Ba1 Ga1 N1 in Cm, monoclinic by r2SCAN meta-GGA → volume 24.0 Å³/atom
Pd2 Se3 Sn1 in P3̄m1, trigonal by r2SCAN meta-GGA → absorption of a small sphere in water (400 to 700 nm) 17 μm²/μm³, absorption of a small sphere in water (700 to 1350 nm) 6.3 μm²/μm³